r²SCAN+rVV10 with HSE06 band edges run on trigonal GaPO4 (0001) deposited on trigonal CaMg2Bi2 (0001) finished: ΔEv (GaPO4 relative to CaMg2Bi2) = -5.24 eV, ΔEc (GaPO4 relative to CaMg2Bi2) = 0.90 eV
r²SCAN+rVV10 run on Pm-3m PrMg(110) on Fm-3m NaI(110) finished: shortest interfacial contact distance = 3.33 Å, interface dipole = 0.80 eV